With ωB97M-V//ωB97X-D3(BJ), we obtain for the gas-phase dissociation BH(NMe2)2⁺ → B(NMe2)2⁺ + H (remark: not checked against measurements) an energy change on dissociation at 0 K of 1.66 eV.

Calculations on the reaction GaF2Br⁺(g) → GaF2(g) + Br⁺(g) with ωB97M-V//ωB97X-D3(BJ) (remark: not checked against measurements) yield an energy change on dissociation at 0 K of 3.86 eV.